DFT results

A neutral Ag vacancy (site 2 of 7) in AuAg12Sn3 in Amm2 (32-atom cell) was studied in DFT-HSE06, where its density of states within about 0.4 eV of the Fermi level equals 0.262 states/eV per atom.

Co2Hf2Zn in Immm was studied in DFT-r2SCAN, where its density of states within about 0.4 eV of the Fermi level equals 0.786 states/eV per atom.